Computed values

kesterite Cu2S4SnZn, Sc-for-Zn substitution, substituted fraction x = 1/4
functional: SCAN+rVV10
remark: doubtful: it includes the strain energy of another functional's geometry
ΔE_sub: -1.6 eV

orthorhombic Ta5TiW6(001) [Immm, no. 71], thickness t = 20.3 Å
functional: r²SCAN+SOC
electron work function: 4.9 eV

tetragonal O4SiTi [P-421m, no. 113], neutral O interstitial, 48-site supercell, all Δμ = 0 relative to the elemental phases
functional: PBEsol
defect formation energy: 2.0 eV

monoclinic AlBa2Te4 [P21/m, no. 11], neutral Te vacancy (site 3 of 3), calculated in a cell of 28 atoms
functional: r2SCAN
remark: doubtful: the cells may differ in a second way, such as a distortion that only some of them made, so their differences needn't come from the stated change
DOS near E_F (about ±0.4 eV): 0.010 states/eV per atom

monoclinic Br2ClRb(010) [Cm, no. 8], thickness t = 10.2 Å
functional: r2SCAN
CBM depth below vacuum: 4.3 eV

rhombohedral Ga6InP7 [R3, no. 146], neutral Ga vacancy (site 2 of 2), calculated in a cell of 28 atoms
functional: SOGGA
remark: doubtful: the moment doesn't fit the electron count, so bands are partly filled on this k-mesh
total spin magnetic moment of the cell: 1.221 Bohr magnetons
maximum local spin moment: 0.187 Bohr magnetons

monoclinic Be2SSe4Zn3(010) [Cm, no. 8], thickness t = 7.6 Å
functional: r2SCAN
ionization energy: 6.1 eV

WRuIr2O8 [Cmm2], neutral Ir vacancy (site 2 of 2), 24-atom cell
functional: AM05
DOS near E_F (about ±0.4 eV): 0.460 states/eV per atom

monoclinic MgN4Nb2Sc [P2/m, no. 10], neutral Sc vacancy, calculated in a cell of 32 atoms
functional: vdW-DF-C09
DOS near E_F (about ±0.4 eV): 0.322 states/eV per atom

CoNi4 [I4/m]
functional: PBEsol
DOS near E_F (about ±0.4 eV): 1.320 states/eV per atom
spin polarisation near the Fermi level: -65.32 %
G_H: 115.3 GPa
isotropic Young's modulus in the Voigt–Reuss–Hill (VRH) scheme: 297.0 GPa
C11: 360.0 GPa
C12: 153.9 GPa

BaAu2Sn [R-3m]
functional: PBEsol
volume: 27 A^3/atom

monoclinic GeIrY2 [P21/m, no. 11]
functional: optB88-vdW
remark: doubtful: it includes the strain energy of another functional's geometry
E_form: -0.9 eV/atom

triclinic AsGa4In3Sb6 [P1, no. 1], neutral Ga antisite on the In site (site 3 of 3), 28-site supercell, all Δμ = 0 relative to the elemental phases
functional: WC
remark: doubtful: it includes the strain energy of another functional's geometry
defect formation energy: -0.2 eV

La2Ir4GeAs3 [P-4m2], neutral As interstitial, 30-atom cell, from the pure elements
functional: PBEsol
defect formation energy: 3.2 eV

Ti2Ru [Cmcm], (010) surface, 6.6 Å film
functional: PBEsol+DMFT
computed E_g: 0.0 eV

tetragonal NiPd2Sc [P4/mmm, no. 123], neutral Pd antisite on the Ni site, calculated in a cell of 32 atoms
functional: PBEsol
DOS near E_F (about ±0.4 eV): 0.871 states/eV per atom
spin polarisation near the Fermi level: -15.94 %
maximum local spin moment: 0.256 Bohr magnetons

orthorhombic ordered Si4Sn2.5Ge0.5C [Amm2, no. 38]
functional: r2SCAN
average distance d_avg from Sn to the 4 nearest atoms: 2.558 angstrom

cubic MnO6Sr2Zr [Fm-3m, no. 225]
functional: MACE-MPA-0 (machine-learned potential)
remark: not the ground state
isotropic aggregate V_P: 6.901 km/s
aggregate shear-wave velocity V_S: 3.876 km/s
θ_D from elastic constants: 547.7 K

BaMnGa3 [P4/mmm], Zn substituting for Ga, 1 in 18
functional: PBEsol
remark: doubtful
total spin magnetic moment of the cell: 0.000 Bohr magnetons
maximum local spin moment: 0.903 Bohr magnetons

tetragonal Ir2LaScTi [I-4m2, no. 119], Hf-for-Sc substitution, substituted fraction x = 1/5
functional: r²SCAN+SOC
remark: doubtful: the average over energy may be far from the value at the Fermi level itself, and can even change the other way
DOS near E_F (about ±0.4 eV): 0.834 states/eV per atom

monoclinic Ga6S2SeY6 [C2/m, no. 12]
functional: PBEsol
volume: 21 A^3/atom

tetragonal NbPt9Zr2 [P4/mmm, no. 123], neutral Nb antisite on the Zr site, calculated in a cell of 24 atoms
functional: HISS
DOS near E_F (about ±0.4 eV): 0.554 states/eV per atom

tetragonal InIr2SiSr2 [P4mm, no. 99], Hf-for-Sr substitution (9-fold site), substituted fraction x = 1/8
functional: LDA
DOS near E_F (about ±0.4 eV): 0.523 states/eV per atom

orthorhombic BiO8SbV2 [Pnc2, no. 30]
functional: SCAN
remark: doubtful: it includes the strain energy of another functional's geometry
E_form: -2.1 eV/atom

monoclinic ordered Sn0.1875Si0.8125 [Pm, no. 6], Ga-for-Sn substitution (site 2 of 3), substituted fraction x = 1/6
functional: PET-OMat-S (machine-learned potential)
ΔE_sub: -0.3 eV

Nb5In [P4/mmm], neutral Nb vacancy (next to 14 Nb), 24-atom cell, In-rich
functional: PBEsol
defect formation energy: 4.0 eV

AlCTa2 MAX phase(10-10), thickness t = 10.6 Å
functional: PET-OMat-S (machine-learned potential)
surface formation energy: 2.8 J/m2

tetragonal AuCu2Mg [I4/mmm, no. 139], Pd-for-Au substitution, doped with 20% palladium
functional: r²SCAN+SOC
DOS near E_F (about ±0.4 eV): 0.291 states/eV per atom

orthorhombic ScSeTe(010) [Cmcm, no. 63], thickness t = 7.2 Å
functional: r²SCAN+rVV10
electron work function: 6.2 eV

orthorhombic LaMg2Pd(001) [Cmcm, no. 63], thickness t = 12.4 Å
functional: optB88-vdW
computed E_g: 0.0 eV

β-O4SiSr2, Ba-for-Sr substitution (8-fold site), substituted fraction x = 1/8
functional: PBEsol+D3(BJ)
remark: doubtful: it includes the strain energy of another functional's geometry
ΔE_sub: 0.5 eV

trigonal ordered Hg0.25Zn0.75Se(11-20) [P3m1, no. 156], thickness t = 10.1 Å
functional: r2SCAN
CBM depth below vacuum: 4.1 eV